r²SCAN+rVV10 gives a monoclinic Zn3Te2Se(33-1) slab (Cc) a specific surface energy of 0.5 J/m^2. r²SCAN+rVV10 gives an orthorhombic CClF3(130) slab (Cmc2_1) a specific surface energy of 0.1 J/m^2.